Calculated properties

Q: What does LAK on r2SCAN geometries give for a Zn atom (bonded to 4 O; 3.81 Å from the defect) at an O vacancy (charge +2; the missing O was bonded to 1 Ga and 2 Zn; nearest metals Zn at 2.0 Å, Zn at 2.0 Å, Ga at 2.6 Å, Ga at 2.9 Å and In at 3.7 Å) in a-InGaZnO$_4$ (remark: such values missed their lab check; a learned potential made the glass; includes a lasting rearrangement of the glass)?
A: The ⁶⁷Zn quadrupolar coupling constant C_Q is -25.5 MHz.

Task: estimate the transition-state theory on ωB97M-V//r2SCAN+rVV10 result for the reaction O-[C5H13O2Si]* + Ru(EtCp)2 → O-Ru(EtCp)* + [C5H13O2Si]EtCp (Ru(EtCp)2 = bis(ethylcyclopentadienyl)ruthenium) at a full inhibitor layer of trimethoxy(propyl)silane (bound by Si(nPr)(OMe)3 + H* → SiC5H13O2* + CH4O; 2.8 per nm²), less one molecule per cell, on amorphous SiO2 with 4.1 OH per nm² (1.45 nm² cell, gas at 10 Pa) (remark: not checked against measurements; from a constrained structure, not a true saddle; one patch of a glass that a learned potential made; the final products' energy is unknown; the slab has a lower form; with estimated vibrations).
Answer: log10 of the site-normalized net reaction rate in s⁻¹ at 150 °C, with competing channels neglected -58.0, log10 of the site-normalized net reaction rate in s⁻¹ at 250 °C, with competing channels neglected -47.6 and log10 of the site-normalized net reaction rate in s⁻¹ at 350 °C, with competing channels neglected -40.4